transition-state theory on r2SCAN+rVV10 run on amorphous HfO2 film surface with an areal OH density of 6.7/nm², reaction [C6H6N]* + MoO2Cl2 → Cl* + [C6H6N]MoO2Cl at a full inhibitor layer of aniline (bound by aniline + OH* → C6H6N* + H2O; 4.2 per nm²), 1.19 nm² surface unit cell, gas-phase pressure of 10 Pa (remark: not checked against measurements; an unconfirmed saddle; one patch of a glass that a learned potential made; with estimated vibrations) finished: base-10 logarithm of the Arrhenius A factor for reaction from the adsorbed precursor state in s⁻¹ at 400 °C = 10.7, common logarithm of the forward reaction rate coefficient (per second, from the adsorbed state) at 400 °C = 5.9
transition-state theory on r2SCAN+rVV10 run on clean Cu(111), reaction PhSH → SH* + C6H5* (PhSH = benzenethiol), 0.88 nm² surface unit cell, gas-phase pressure of 10 Pa (remark: this method missed its lab check on sticking probabilities; with estimated vibrations) finished: base-10 logarithm of the Arrhenius A factor for reaction from the adsorbed precursor state in s⁻¹ at 250 °C = 12.9, common logarithm of the forward reaction rate coefficient (per second, from the adsorbed state) at 250 °C = 4.2
transition-state theory on r2SCAN+rVV10 run on amorphous Si3N4 bearing 4.3 fluorine atoms and 4.3 NH groups per square nanometer, reaction RuO4 → RuO4* (in which the surface's N-Si bond parts), 1.16 nm² surface unit cell, gas-phase pressure of 10 Pa (remark: this method missed its lab check on sticking probabilities; its edge-sharing tetrahedra may be unusually reactive; one patch of a glass that a learned potential made; the slab has a lower form; with estimated vibrations) finished: base-10 logarithm of the Arrhenius A factor for reaction from the adsorbed precursor state in s⁻¹ at 250 °C = 11.1, common logarithm of the forward reaction rate coefficient (per second, from the adsorbed state) at 250 °C = 0.0
transition-state theory on r2SCAN+rVV10 run on clean Ru(0001), reaction Ru(dmbd)(CO)3 → Ru(dmbd)(CO)2* + CO* (Ru(dmbd)(CO)3 = tricarbonyl(2,3-dimethylbutadiene)ruthenium) at a full inhibitor layer of bis(dimethylamino)dimethylsilane (bound by SiMe2(NMe2)2 → SiC6H17N2* + ½ H2; 1.9 per nm²), 1.57 nm² surface unit cell, gas-phase pressure of 10 Pa (remark: not checked against measurements; from a constrained structure, not a true saddle; the inhibitors move aside, over an unknown barrier; the top may be a constrained point on the way into the layer; with estimated vibrations) finished: base-10 logarithm of the Arrhenius A factor for reaction from the adsorbed precursor state in s⁻¹ at 250 °C = 12.1, common logarithm of the forward reaction rate coefficient (per second, from the adsorbed state) at 250 °C = -0.5
transition-state theory on r2SCAN+rVV10 run on clean Mo(110), reaction [C4H7O]* + MoCl5 → Cl* + [C4H7O]MoCl4* at a full inhibitor layer of butanal (bound by butanal → C4H7O* + ½ H2; 5.9 per nm²), less one molecule per cell,, 1.54 nm² surface unit cell, gas-phase pressure of 10 Pa (remark: not checked against measurements; each molecule is taken to wait as the bound ion; from a constrained structure, not a true saddle; the adsorbed precursor is ionized, so this holds only at about one per cell; the rate leaves out the wait in a deeper state, so may be far too fast; the top may be a constrained point on the way into the layer; with estimated vibrations) finished: base-10 logarithm of the Arrhenius A factor for reaction from the adsorbed precursor state in s⁻¹ at 400 °C = 12.2, common logarithm of the forward reaction rate coefficient (per second, from the adsorbed state) at 400 °C = 8.4
transition-state theory on r2SCAN+rVV10 run on TiN(100) (clean surface), reaction HfCp(OMe)3 → C8H13HfO3* + H* (by C-H scission, with the H going to the surface's N; HfCp(OMe)3 = (cyclopentadienyl)trimethoxohafnium), 1.16 nm² surface unit cell, gas-phase pressure of 10 Pa (remark: this method missed its lab check on sticking probabilities; crowded by its periodic images) finished: base-10 logarithm of the Arrhenius A factor for reaction from the adsorbed precursor state in s⁻¹ at 250 °C = 12.1, common logarithm of the forward reaction rate coefficient (per second, from the adsorbed state) at 250 °C = 2.1
transition-state theory on r2SCAN+rVV10 run on clean W(110), reaction Mo(NtBu)2(NMe2)2 → Mo(NtBu)(NMe2)2* + NtBu* (Mo(NtBu)2(NMe2)2 = bis(tert-butylimido)bis(dimethylamido)molybdenum) at a full inhibitor layer of pyridine (bound by pyridine → C5H4N* + ½ H2; 4.7 per nm²), 1.48 nm² surface unit cell, gas-phase pressure of 10 Pa (remark: not checked against measurements; a surface atom is drawn up, over an unknown barrier; from a constrained structure, not a true saddle; with estimated vibrations) finished: base-10 logarithm of the Arrhenius A factor for reaction from the adsorbed precursor state in s⁻¹ at 250 °C = 9.2, common logarithm of the forward reaction rate coefficient (per second, from the adsorbed state) at 250 °C = -51.2
transition-state theory on r2SCAN+rVV10 run on amorphous Al2O3 film surface with an areal OH density of 7.2/nm², reaction O-[C3H7Cl2Si]* + MoO2Cl2 → O-MoOCl2(O[C3H7Cl2Si])* at a full inhibitor layer of trichloro(propyl)silane (bound by Si(nPr)Cl3 + H* → SiC3H7Cl2* + HCl; 2.7 per nm²), less one molecule per cell,, 1.11 nm² surface unit cell, gas-phase pressure of 10 Pa (remark: not checked against measurements; from a constrained structure, not a true saddle; one patch of a glass that a learned potential made; the slab has a lower form; with estimated vibrations) finished: base-10 logarithm of the Arrhenius A factor for reaction from the adsorbed precursor state in s⁻¹ at 400 °C = 13.2, common logarithm of the forward reaction rate coefficient (per second, from the adsorbed state) at 400 °C = 5.2
transition-state theory on r2SCAN+rVV10 run on monoclinic ZrO2(-111), hydroxylated (4.5 bridging OH per nm²), reaction MoO2Cl2 → MoO2Cl* + Cl*, 1.33 nm² surface unit cell, gas-phase pressure of 10 Pa (remark: this method missed its lab check on sticking probabilities; includes a rearrangement of the surface; other bonds change too; with estimated vibrations) finished: base-10 logarithm of the Arrhenius A factor for reaction from the adsorbed precursor state in s⁻¹ at 250 °C = 12.8, common logarithm of the forward reaction rate coefficient (per second, from the adsorbed state) at 250 °C = 6.9
transition-state theory on r2SCAN+rVV10 run on NiAl(110) (clean surface), reaction [C6H6N]* + Hf(NMe2)4 → NMe2* + [C6H6N]Hf(NMe2)3 (Hf(NMe2)4 = tetrakis(dimethylamido)hafnium) at a full inhibitor layer of aniline (bound by aniline → C6H6N* + ½ H2; 4.3 per nm²), 0.92 nm² surface unit cell, gas-phase pressure of 10 Pa (remark: not checked against measurements; an inhibitor lifts off the surface, over an unknown barrier; from a constrained structure, not a true saddle; its electronic state is in doubt; with estimated vibrations) finished: base-10 logarithm of the Arrhenius A factor for reaction from the adsorbed precursor state in s⁻¹ at 250 °C = 8.5, common logarithm of the forward reaction rate coefficient (per second, from the adsorbed state) at 250 °C = -35.6
transition-state theory on r2SCAN+rVV10 run on amorphous SiO2 film surface with an areal OH density of 4.1/nm², reaction [C6H4N3]* + Ru(tmm)(CO)3 → [C6H4N3]Ru(tmm)(CO)2* + CO (Ru(tmm)(CO)3 = tricarbonyl(trimethylenemethane)ruthenium) at a full inhibitor layer of benzotriazole (bound by benzotriazole + OH* → C6H4N3* + H2O; 2.1 per nm²), less one molecule per cell,, 1.45 nm² surface unit cell, gas-phase pressure of 10 Pa (remark: not checked against measurements; a lower path may exist; an unconfirmed saddle; one patch of a glass that a learned potential made; the reference layer relaxed to a lower form; the slab has a lower form; with estimated vibrations) finished: base-10 logarithm of the Arrhenius A factor for reaction from the adsorbed precursor state in s⁻¹ at 250 °C = 12.8, common logarithm of the forward reaction rate coefficient (per second, from the adsorbed state) at 250 °C = -7.8
transition-state theory on r2SCAN+rVV10 run on Cu2O(100) with 5.6 bridging OH per nm² (a model of copper's native oxide), reaction C6H11* + H2 → C6H12 + H* at a full inhibitor layer of 3-hexyne (bound by hexyne + H* → C6H11*; 2.8 per nm²), 1.43 nm² cell, gas at 10 Pa (remark: this method missed its lab check on layers' densities and losses; a spin crossing wasn't calculated; with estimated vibrations) finished: base-10 logarithm of the Arrhenius A factor for reaction from the adsorbed precursor state in s⁻¹ at 250 °C = 11.8, common logarithm of the forward reaction rate coefficient (per second, from the adsorbed state) at 250 °C = -6.6
transition-state theory on r2SCAN+rVV10 run on amorphous TiO2 film surface with an areal OH density of 4.1/nm², reaction O-[C6H11]* + HfCl4 → O-HfCl3* + [C6H11]Cl at a full inhibitor layer of 3-hexyne (bound by hexyne + H* → C6H11*; 2.7 per nm²), less one molecule per cell,, 1.46 nm² surface unit cell, gas-phase pressure of 10 Pa (remark: not checked against measurements; from a constrained structure, not a true saddle; one patch of a glass that a learned potential made; with estimated vibrations) finished: base-10 logarithm of the Arrhenius A factor for reaction from the adsorbed precursor state in s⁻¹ at 250 °C = 13.1, common logarithm of the forward reaction rate coefficient (per second, from the adsorbed state) at 250 °C = -7.8
transition-state theory on r2SCAN+rVV10 run on a-WO3 with 4.1 OH/nm² (W native oxide model), reaction Ru(tmm)(CO)3 → Ru(tmm)(CO)2* + CO (Ru(tmm)(CO)3 = tricarbonyl(trimethylenemethane)ruthenium) at a full inhibitor layer of butylphosphonic acid (bound by BuPO3H2 + OH* → PC4H10O3* + H2O; 1.4 per nm²), 1.46 nm² surface unit cell, gas-phase pressure of 10 Pa (remark: not checked against measurements; an unconfirmed saddle; one patch of a glass that a learned potential made; with estimated vibrations) finished: base-10 logarithm of the Arrhenius A factor for reaction from the adsorbed precursor state in s⁻¹ at 250 °C = 13.0, common logarithm of the forward reaction rate coefficient (per second, from the adsorbed state) at 250 °C = -3.1
transition-state theory on r2SCAN+rVV10 run on AlN(0001) with θ(NH2) = 0.75 and θ(NH3) = 0.25 per top-layer Al atom, reaction N-H* + Ru(tmm)(CO)3 → N-Ru(CO)3(tmm·H)* (with one of the surface's NH2 pulled off it and onto the Ru in the product's settled form, so that the unit has no bond to the surface; Ru(tmm)(CO)3 = tricarbonyl(trimethylenemethane)ruthenium), 1.00 nm² surface unit cell, gas-phase pressure of 10 Pa (remark: this method missed its lab check on sticking probabilities; a lower path may exist; other bonds change too; the polar slab has an unscreened field; with estimated vibrations) finished: base-10 logarithm of the Arrhenius A factor for reaction from the adsorbed precursor state in s⁻¹ at 250 °C = 13.2, common logarithm of the forward reaction rate coefficient (per second, from the adsorbed state) at 250 °C = -10.6
transition-state theory on r2SCAN+rVV10 run on bare Pt(111), reaction Hf(NEtMe)4 → Hf(NEtMe)3* + NEtMe* (Hf(NEtMe)4 = tetrakis(ethylmethylamido)hafnium), 1.07 nm² cell, gas at 10 Pa (remark: this method missed its lab check on sticking probabilities; crowded by its periodic images; its electronic state is in doubt; the saddle may be that of another motion) finished: base-10 logarithm of the Arrhenius A factor for reaction from the adsorbed precursor state in s⁻¹ at 250 °C = 14.4, common logarithm of the forward reaction rate coefficient (per second, from the adsorbed state) at 250 °C = 8.0